Computed values

PBE+D3(BJ) predicts that Sn2SSe3 in No. 156 (-2.25% biaxial strain parallel to (0001)) has a strain along the (0001) plane normal of 2.183 %. PBE+D3(BJ) gives Ti2Pt3Se10 in No. 164 (-2.4% biaxial strain parallel to (0001)) a strain along the (0001) plane normal of 3.261 %. DFT (r2SCAN) gives SnGe3 in No. 187 (+2% biaxial strain parallel to (0001)) a strain along the (0001) plane normal of -0.730 %. DFT-PBEsol gives β-CuCl (-3% biaxial strain parallel to (0001)) a strain along the (0001) plane normal of 3.534 %. DFT-PBEsol predicts that Hf2Ta3V2C7 in No. 160 (+2.4% biaxial strain parallel to (0001)) has a strain along the (0001) plane normal of -1.618 %. DFT-PBE predicts that SrPbF4 in No. 166 (+1% biaxial strain parallel to (0001)) has a strain along the (0001) plane normal of -1.006 %. PBE+D3(BJ) gives Ga2TeSe in R3m (+2% biaxial strain in the (0001) plane) a strain along the (0001) plane normal of -1.490 %. DFT-PBEsol gives In2Ga3N5 in No. 160 (-1% biaxial strain parallel to (0001)) a strain along the (0001) plane normal of 0.526 %. DFT-PBEsol predicts that InAlN2 in No. 156 (+0.5% biaxial strain parallel to (0001)) has a strain along the (0001) plane normal of -0.292 %. PBE+D3(BJ) predicts that MoSSe in No. 156 (+3% biaxial strain parallel to (0001)) has a strain along the (0001) plane normal of -1.072 %. DFT-PBEsol predicts that Sn3C2Ge in P3m1 (-2.4% biaxial strain in the (0001) plane) has a strain along the (0001) plane normal of 2.458 %. DFT-PBE gives VN in No. 194 (+0.5% biaxial strain parallel to (0001)) a strain along the (0001) plane normal of -0.185 %.